Crystal, System, Method, Remark, Result
otherwise H-covered Si(001)-(2×1) with an in-plane strain of −1.5%, "reaction Cl* + H* → HCl(g) (recombinative desorption) at the two atoms of one dimer (Si-Cl and Si-H), periodic surface cell, 2.29 nm²", ωB97M-V//r2SCAN+rVV10, r2SCAN+rVV10 missed its lab check on barriers; the saddle may be that of another motion, "E_act 2.84 eV; reverse reaction barrier relative to the adsorbed product state 0.00 eV; maximum uphill energy along the full pathway through desorption, from any state to any later one 3.17 eV"
α-quartz SiO2(10-10) with 7.6 vicinal silanols per nm², "etch step (*O)3Si(OH) + HF(g) + HF(g) → (*O)3SiF + HF(g) + H2O(g) (HF replacing OH, with a second HF as the proton's relay), supercell cross-section 1.31 nm²", r2SCAN+rVV10, this method missed its lab check on barriers, "activation barrier relative to the adsorbed reactants 0.94 eV; barrier height relative to the separated reactants -0.23 eV; activation energy of the reverse reaction starting from the adsorbed products 0.83 eV; largest forward energy span between any two states of the reaction profile, including desorption 1.20 eV"